According to transition-state theory on r2SCAN+rVV10, the reaction P-O + H2 → P-H + H-O of one molecule with one P-O bond in Si₂₈B₆P₄O₇₅ model of BPSG with three B and two P for every 14 Si (one site chosen for a low-lying TS, bond length 1.56 Å, attacked P neighbors: 4 O, leaving O neighbors: 1 P + 1 Si, P–O–Si angle: 152°) (remark: not checked against measurements; the glass is a bond-switching model; other bonds change too; the highest of 3 saddles; the H passes by way of another atom; rough, as the saddle's unstable mode wasn't resolved; a higher saddle may lie on the way; no tunnelling or back reaction) has a log₁₀(k0/s⁻¹) at 25 °C, with the zero-point term absorbed into the prefactor k0 of 12.2, a log₁₀ k (k in s⁻¹, from the reactant complex, 400 °C) of 2.1, a common logarithm of the rate per bond in s⁻¹ at sorption equilibrium with 1 bar of gas at 400 °C of -7.0, a log₁₀(k0/s⁻¹) at 400 °C, with the zero-point term absorbed into the prefactor k0 of 12.2, a log₁₀ k (k in s⁻¹, from the reactant complex, 900 °C) of 6.3 and a common logarithm of the rate per bond in s⁻¹ at sorption equilibrium with 1 bar of gas at 900 °C of -1.4.